Calculated properties

crystal & space group & method & result \\
\hline
Y$_3$ZnC & Pnma, #62 & r2SCAN meta-GGA & Y 4d contribution to N(E$_F$) in states per eV per Y atom 0.93; Zn 3d contribution to N(E$_F$) in states per eV per Zn atom 0.010; C 2p contribution to N(E$_F$) in states per eV per C atom 0.21 \\
ZnAl$_{10}$O$_{16}$ & R3m, #160 & r2SCAN meta-GGA & G 115 GPa; elastic modulus 292 GPa; Poisson ratio 0.27; ρ 3.92 g/cm3; hydrostatic bulk modulus 211 GPa; universal elastic anisotropy index 0.84 \\
RbCdGeAs2 & P-1 & r2SCAN+rVV10 & hole effective mass at 12 degrees from the direction perpendicular to the ab plane 0.39 mₑ; hole effective mass at 3° from the b axis 1.6 mₑ; hole effective mass at 3° from the a* axis 19 mₑ \\
Y$_3$CuAg$_2$ & P4/mmm, #123 & r2SCAN meta-GGA & atomic volume 22.8 Å³/atom \\